| Formula | Space group | Case | Method | Remark | Result |
|---|---|---|---|---|---|
| MgO | - | Zn incorporated on the Mg sublattice (Zn_Mg), under the most favorable growth conditions for the defect | r2SCAN with HSE06 band edges | - | defect formation energy E^f for a mid-gap Fermi level 0.27 eV |
| Sc4Ba3O9 | R-3m | antisite Ba on the Sc sublattice (Ba_Sc), multiplicity 6, Wyckoff letter c, fractional position 0, 0, 0.16 | r2SCAN with HSE06 band edges | further charges may be stable | ZPL energy for electron capture by the 0 charge state 3.58 eV; dFC (electron capture, initial charge state 0) 1.50 eV; average phonon energy ⟨ħω⟩ for electron trapping at a defect of charge 0 58 meV; classical NMP barrier (e⁻ capture, initial charge state 0) 0.72 eV; Eem (radiative e⁻ capture, initial charge 0) 2.08 eV; FWHM at room temperature of the luminescence from electron capture by a centre of charge 0 0.77 eV |